DFT results

ordered PdTe0.5Se1.5 (C2/m, No. 12) by HSE → computed band gap with spin-orbit coupling 0.00 eV